Calculated properties

r²SCAN+rVV10 gives the (110) face of AuNb4P2S20 (space group C2/c) (S termination above 3 S, Au2P (out of Au2P2), S (out of 3 S) and S and, on the other side, 2 S (out of 3 S) termination above P (out of Au2P2) and S) a mean surface energy γ of 0.33 J m⁻² and an average of the principal surface stresses (mean of both faces, tension positive) of 0.2 N/m. r2SCAN gives the (001) face of neodymium ruthenium germanide (NdRu2Ge2) (space group I4/mmm) (Nd termination above Ge and, on the other side, Ge termination above 2 Ru) a mean surface energy γ of 1.35 J m⁻² and an average of the principal surface stresses (mean of both faces, tension positive) of 0.2 N/m. r2SCAN predicts that the (110) face of magnesium chromium rhodium boride (Mg2CrRh5B2) (space group P4/mbm) (2 Cr termination above MgRh2 and, on the other side, MgRh2 termination above B) has a mean surface energy γ of 2.04 J m⁻² and an average of the principal surface stresses (mean of both faces, tension positive) of 2.4 N/m. r2SCAN gives the (10-11) surface of 4H-BaRhO3 (space group P63/mmc) (ending in O (out of BaO3) over Ba and, on the other side, ending in BaO2 (out of BaO3) over Ba) a mean surface energy γ of 1.02 J m⁻² and an average of the principal surface stresses (mean of both faces, tension positive) of 0.5 N/m.